We ran DFT-r2SCAN on CrNiTe₃ [R3̄] and found that its Ni 3d PDOS at EF (states/eV/Ni atom) is 0.21, its Cr 3d PDOS at EF (states/eV/Cr atom) is 0.24, its Te 5s PDOS at EF (states/eV/Te atom) is 0.015 and its Te 5p PDOS at EF (states/eV/Te atom) is 0.36.